Formula & Space group & Theory & Result \\
\hline
Cd₃S₂Se & R3m, no. 160 & LDA & volume 25 A^3/atom \\
aluminum monoxycarbide (Al₂CO) & P4̄m2, no. 115 & mBEEF & electron band mass 0.29 mₑ \\